## C8H6N2 (P212121)
r²SCAN + spin-orbit coupling results
valence spin splitting: 0.00 meV
conduction spin splitting: 0.00 meV

## Sr3CeS7 (Imm2)
r²SCAN + spin-orbit coupling results
valence spin splitting: 8 meV
conduction spin splitting: 110 meV